DFT results

amorphous InGaZnO4 (cooled at 3 K/ps), O atom (bonded to 3 Ga and 1 Zn; 3.68 Å from the defect) at interstitial H (charge +1; as a hydroxyl; nearest metals Ga at 2.3 Å, Ga at 2.4 Å, In at 2.6 Å, Ga at 3.0 Å and Ga at 3.0 Å); DFT-r2SCAN (remark: not checked against measurements; a learned potential made the glass; without the cell's charged background, about 0.2 eV higher per unit of positive charge; with the core hole its sign may differ); initial-state chemical shift of the O 1s binding energy from its mean in the defect-free film 0.65 eV; defect-induced initial-state shift in the O 1s binding energy of the same atom 0.09 eV